DFT results

formula & symmetry & theory & calculated E$_{gap}$ [eV] \\
\hline
Nb3TiC2N2 & P3m1 & MS-B86bl & 0.00 \\